Calculated properties

formula, space group, system, theory, remark, ¹⁷O HFC principal value Aii (lowest in magnitude) [MHz], ¹⁷O HFC principal value Aii (second largest in magnitude) [MHz], ¹⁷O A-tensor eigenvalue of largest magnitude [MHz], core correction A1c to the ¹⁷O Fermi-contact hyperfine coupling [MHz]
alpha-Al2O3, R-3c, "F on O's site next to Y on Al's site, charge 0, spin 1/2, about C1 symmetry, nucleus: O with 4 Al at 1.87 to 2.07 Å, 2.97 Å from the atom with the most spin", HSE06, this charge is never the stable one, -61.4, -61.5, -75.2, 2.43
periclase (MgO), -, "Zr(Mg) center, charge +1, spin 1/2, about D4h symmetry, nucleus: O with 5 Mg at 2.06 to 2.14 Å and 1 Zr at 2.18 Å, 2.18 Å from the atom with the most spin, mean of 4 alike", HSE06, -, 6.24, 6.43, -14.3, 4.03
β-Ga₂O₃, "C2/m, No. 12", "Zn(Ga)–N(O) center, charge +3, spin 1/2, on the Ga site with 4 O at a mean 1.84 Å and the O site with 3 Ga at a mean 1.91 Å, about Cs symmetry, nucleus: O with 3 Ga at 1.78 to 1.99 Å, 4.22 Å from the atom with the most spin, mean of 2 alike", HSE06, -, -1.32, -1.33, -4.40, 0.72
monoclinic HfO₂, "P2₁/c, No. 14", "Cuᵢ–Ba(Hf) center, charge 0, spin 1/2, about C1 symmetry, nucleus: O with 1 Cu at 1.93 Å and 3 Hf at 2.13 to 2.21 Å, 1.93 Å from the atom with the most spin", HSE06, -, -16.9, -17.0, -69.5, 14.1
bixbyite In2O3, Ia-3, "Ga on In's site next to interstitial F, charge 0, spin 1/2, on the In site with 6 O at a mean 2.18 Å, about C1 symmetry, nucleus: O with 1 Ga at 2.12 Å and 3 In at 2.16 to 2.21 Å, 2.49 Å from the atom with the most spin", HSE06, -, -6.61, -6.70, -58.9, 14.8
m-ZrO₂, -, "Pd(Zr) center, charge -3, spin 1/2, about C1 symmetry, nucleus: O with 2 Zr at 1.96 to 2.05 Å and 1 Pd at 2.16 Å, 2.16 Å from the atom with the most spin", HSE06, -, -47.2, -47.6, -69.0, 5.05
ZrSiO4, I41/amd, "La on Zr's site next to N on O's site, charge 0, spin 1, about Cs symmetry, nucleus: O with 1 Si at 1.63 Å and 2 Zr at 2.15 to 2.30 Å, 2.59 Å from the atom with the most spin, mean of 2 alike", HSE06, the ground state is unsure, -2.58, -2.72, -20.8, 4.76
ordered Hf₀.₅Zr₀.₅O₂, "Pc, No. 7", "Hᵢ–Mg(Hf) center, polar orthorhombic phase, Hf and Zr in alternate (001) planes, charge 0, spin 1/2, about C1 symmetry, nucleus: O with 2 Zr at 2.05 to 2.14 Å and 1 Hf at 2.15 Å, 2.78 Å from the atom with the most spin", HSE06, this charge is never the stable one, -1.15, -1.25, -13.8, 3.29
zincite (ZnO), -, "Na(Zn)–N(O) center, charge -1, spin 1/2, about C3v symmetry, nucleus: O with 3 Zn at 1.91 to 1.92 Å and 1 Na at 2.17 Å, 3.6 Å from the atom with the most spin, mean of 3 alike", HSE06, -, 0.11, 0.14, -2.34, 0.51
zircon-type HfSiO₄, -, "V(Si) center, charge +2, spin 2, about Cs symmetry, nucleus: O with 1 O at 1.32 Å and 1 Hf at 2.27 Å, 6.44 Å from the atom with the most spin", HSE06, "a lower, rearranged state exists; the state is in doubt", 9.83, 11.9, -60.4, 19.9
α-quartz SiO₂, "P3₂21, No. 154", "Liᵢ–Mg(Si) center, charge 0, spin 1/2, about C1 symmetry, nucleus: O with 2 Si at 1.60 to 1.63 Å, 2.53 Å from the atom with the most spin", HSE06, -, 0.14, 0.39, -28.8, 7.72
rutile GeO2, P42/mnm, "Pd on Ge's site, charge -1, spin 1/2, about C2h symmetry, nucleus: O with 2 Ge at 1.84 to 1.86 Å and 1 Pd at 1.99 Å, 1.99 Å from the atom with the most spin, mean of 2 alike", HSE06, -, -25.2, -25.3, -41.5, 3.48